Calculated properties

PdAuSnBi(11-20) slab (P3m1), 8.6 Å film / DFT (PBEsol) / surface energy: 0.80 J/m²
hafnium nitride (P63/mmc), N-site Se, 1 in 24 / HISS / density of states within about 0.4 eV of the Fermi level: 0.202 states/eV per atom
PbSn5S6 (C2/m) / DFT-LDA (remark: doubtful: it includes the strain energy of another functional's geometry) / formation energy: -0.54 eV per atom
In2Ta2CO7 (P1), middle pair / DFT (r2SCAN) / lattice constant a: 7.117 Å / lattice constant b: 7.178 Å / lattice constant c: 7.581 Å / shortest distance between the two C atoms: 3.118 Å